Formula	Space group	System	Theory	V/N [Å³/atom]
Li2PdIn	F-43m	+1% uniaxial strain along [111]	PBE	17